Computed values

Within r2SCAN, HfTaMoRh (F-43m) is found to have a first-neighbor distance r(Hf–Rh) of 2.79 angstrom and a first-neighbor distance r(Ta–Mo) of 2.79 angstrom.

La2Ni4Al5 (Fmmm) was studied in r2SCAN, where its density of states at the Fermi level equals 0.47 per eV per atom.